A neutral N vacancy defect (VN) in orthorhombic CeMoN2 (Pnma) was studied in DFT-r2SCAN, where its change in net spin moment caused by a single vacancy equals 0.00 μ_B.

Within DFT-r2SCAN, the (210) surface of half-Heusler YPdBi (F-43m) is found to have a surface energy γ of 1.15 J/m2.

Within DFT-r2SCAN, monoclinic Ni2CrSe4 (Cm) is found to have an elastic shear modulus of 34 GPa and a modulus of elasticity of 89 GPa.

Within optB86b-vdW, orthorhombic AgBiI4 (Imma) is found to have a magnetization M of 0.00 μB per atom.

Within r2SCAN+rVV10, orthorhombic BaCaSi (Pnma) is found to have a compression modulus of 34 GPa.

Within DFT-r2SCAN, orthorhombic Sc3CS2 (Immm) is found to have a mass per unit volume of 3.63 g/cm3, a formation energy ΔEcp relative to the most competing phases of 36 meV per atom, an energy of cohesion of 6.01 eV/atom and an electronic DOS g(EF) of 0.28 per eV per atom.

The (001) surface of B19 VPt was studied in RPBE, where its H adsorption energy (RPBE) equals -0.45 eV, its S adsorption energy (RPBE) equals -1.963 eV and its DFT-RPBE ΔΔE_ads(H − S) equals 1.51 eV.

Within DFT-r2SCAN, hexagonal Pt2Te (P6_3/mmc) is found to have a heat of formation of -0.19 eV/atom.